Calculated properties

r2SCAN meta-GGA gives Ta₈N₁₃ (No. 6) (treated as non-magnetic) a formation energy from the elements of -1.25 eV/atom.

HSE06 hybrid DFT gives Ag₃PTe₄ (No. 31) a formation energy from the elements of -0.07 eV/atom.

r2SCAN meta-GGA gives lithium aluminium chloride (No. 14) a formation energy from the elements of -1.91 eV/atom.

r2SCAN meta-GGA predicts that La₅Sn₂Bi₂ (No. 64) has a formation energy from the elements of -1.07 eV/atom.

HSE06 hybrid DFT predicts that Zn₂SiSe₄ (No. 121) has a formation energy from the elements of -0.71 eV/atom.

r2SCAN meta-GGA predicts that CaCoO2 (Cmcm) has a formation energy from the elements of -2.04 eV/atom.

r2SCAN meta-GGA gives PdTeI (P42/mmc) a formation energy from the elements of -0.36 eV/atom.

r2SCAN+rVV10 gives ordered Mg₀.₇₅Cd₀.₂₅Se (No. 31) a formation energy from the elements of -1.27 eV/atom.